According to ωB97X-D3(BJ), gas-phase abstraction from ReF$_6$ by SiH$_3$ to form ReF$_5$ and SiH$_3$F has a Re Hirshfeld charge (first product) of 0.89 e, a new Si–F bond length in the second product of 1.61 Å, a Mayer bond order of the second product's new silicon–fluorine bond of 1.06 and a Si Hirshfeld charge (product 2) of 0.43 e.